Computed values

Task: estimate the LDA (VWN) result for Pb substituting for Sn in A15 V3Sn in Pm-3n (12.5% Pb) (remark: doubtful).
Answer: N(E) within ~0.4 eV of E_F 1.230 states/eV per atom

Task: estimate the DFT-PBE result for cubic V6GeSi in No. 200 (remark: doubtful).
Answer: N(E) within ~0.4 eV of E_F 1.142 states/eV per atom

Task: estimate the DFT-PBEsol result for neutral Al on the Ti site in tetragonal Ti2WMoAl12 in No. 139 (32 atoms per supercell).
Answer: N(E) within ~0.4 eV of E_F 0.417 states/eV per atom

Task: estimate the DFT-PBEsol result for neutral interstitial B in 2H-Au (36 atoms per supercell).
Answer: N(E) within ~0.4 eV of E_F 0.261 states/eV per atom

Q: What does DFT-r2SCAN give for hexagonal CaCu5 in No. 191?
A: The N(E) within ~0.4 eV of E_F is 0.388 states/eV per atom.

Task: estimate the rev-vdW-DF2 result for an As-on-Se substitution (next to 1 Pt and 2 Sn) in monoclinic SnPtSe4 in No. 10 (substituted fraction x = 1/16).
Answer: N(E) within ~0.4 eV of E_F 0.239 states/eV per atom

Task: estimate the rev-vdW-DF2 result for As substituting for P (next to 2 Mo and 4 W) in TaWMo2P4 in Pmm2 (under -0.8% of biaxial strain in the (001) plane (on the ordered crystal's own axes), 6.25% As).
Answer: N(E) within ~0.4 eV of E_F 0.378 states/eV per atom

Task: estimate the DFT-PBE result for monoclinic PbSi3C3Sn in No. 6.
Answer: N(E) within ~0.4 eV of E_F 0.247 states/eV per atom

Task: estimate the DFT-r2SCAN result for neutral Co on the Ag site in rhombohedral CoAg in No. 166 (32 atoms per supercell).
Answer: N(E) within ~0.4 eV of E_F 0.636 states/eV per atom, spin polarization ratio near the Fermi energy -58.15 %, cell spin magnetic moment 31.63 Bohr magnetons and highest spin moment of any atom 2.044 Bohr magnetons

Task: estimate the PBE+D3 result for a Sn-on-Ga substitution in tetragonal GaSb in No. 119 (x_Sn = 12.5%).
Answer: N(E) within ~0.4 eV of E_F 0.429 states/eV per atom

Q: What does DFT-r2SCAN give for Te3Se5 in Pm-3m?
A: The N(E) within ~0.4 eV of E_F is 0.539 states/eV per atom.

Task: estimate the DFT-r2SCAN result for a neutral C self-interstitial in trigonal NbMoC2 in No. 164 (36 atoms per supercell).
Answer: N(E) within ~0.4 eV of E_F 0.496 states/eV per atom

Task: estimate the DFT-PBE result for PdPtPb8 in C222.
Answer: N(E) within ~0.4 eV of E_F 0.496 states/eV per atom

Q: What does DFT-PBEsol give for CrMn2Te3 in P-1?
A: The N(E) within ~0.4 eV of E_F is 0.598 states/eV per atom, the spin polarization ratio near the Fermi energy is -39.09 % and the highest spin moment of any atom is 3.691 Bohr magnetons.

Task: estimate the DFT (LDA) result for a neutral Al vacancy defect (site 2 of 2) in monoclinic In2GaAl3As6 in No. 12 (36 atoms per supercell).
Answer: N(E) within ~0.4 eV of E_F 0.305 states/eV per atom

Task: estimate the DFT-r2SCAN result for tetragonal Ti5NbRu6 in No. 139.
Answer: N(E) within ~0.4 eV of E_F 0.424 states/eV per atom

Task: estimate the DFT-PBEsol result for alpha-Ti.
Answer: N(E) within ~0.4 eV of E_F 1.207 states/eV per atom

Q: What does DFT-PBE give for W in Im-3m?
A: The N(E) within ~0.4 eV of E_F is 0.458 states/eV per atom.

Q: What does DFT-PBE give for murdochite-type Ni6MnO8 in No. 225 (remark: not the ground state)?
A: The N(E) within ~0.4 eV of E_F is 0.479 states/eV per atom, the spin polarization ratio near the Fermi energy is -12.94 % and the highest spin moment of any atom is 2.739 Bohr magnetons.

Q: What does PBE+D2 give for an I-on-S substitution (next to 6 Mg) in trigonal Cd4Mg2S3Se3 in No. 164 (substituted fraction x = 1/9)?
A: The N(E) within ~0.4 eV of E_F is 0.055 states/eV per atom.

Task: estimate the GFN1-xTB (tight binding) result for an As-on-C substitution (site 3 of 5) in trigonal MoSi4C5 in No. 156 (substituted fraction x = 1/20).
Answer: N(E) within ~0.4 eV of E_F 0.286 states/eV per atom

Q: What does DFT-r2SCAN give for monoclinic Hf2Zr3CN4 in No. 8?
A: The N(E) within ~0.4 eV of E_F is 0.283 states/eV per atom.

Task: estimate the DFT-r2SCAN result for WN in P63mc.
Answer: N(E) within ~0.4 eV of E_F 0.636 states/eV per atom

Task: estimate the DFT (LDA) result for trigonal Ti3MoSe4Te4 in No. 156.
Answer: N(E) within ~0.4 eV of E_F 0.604 states/eV per atom

Q: What does PBE+D3(BJ) give for a freestanding sheet of ZnGeS3?
A: The N(E) within ~0.4 eV of E_F is 0.273 states/eV per atom.

Task: estimate the DFT (LDA) result for orthorhombic Nb2WMoS8 in No. 25.
Answer: N(E) within ~0.4 eV of E_F 0.435 states/eV per atom

Q: What does vdW-DF-cx give for orthorhombic TaNbMo2P4 in No. 38?
A: The N(E) within ~0.4 eV of E_F is 0.431 states/eV per atom.

Q: What does DFT-PBE give for a Hf-on-Ca substitution (14-fold site) in orthorhombic Ca2CdGe in No. 69 (x_Hf = 25%) (remark: doubtful: the average over energy may be far from the value at the Fermi level itself, and can even change the other way)?
A: The N(E) within ~0.4 eV of E_F is 0.473 states/eV per atom.

Task: estimate the WC result for CsCl-type RuSi in Pm-3m.
Answer: N(E) within ~0.4 eV of E_F 0.143 states/eV per atom

Task: estimate the rev-vdW-DF2 result for NbMoSe3Te in P3m1.
Answer: N(E) within ~0.4 eV of E_F 0.497 states/eV per atom

Q: What does PBE+D3(BJ) give for a Br-on-S substitution in hexagonal TaWS2Se2 in No. 187 (substituted fraction x = 1/8)?
A: The N(E) within ~0.4 eV of E_F is 0.438 states/eV per atom.

Task: estimate the DFT-PBEsol result for a neutral La vacancy in rock-salt LaSb in Fm-3m (32-atom cell).
Answer: N(E) within ~0.4 eV of E_F 0.384 states/eV per atom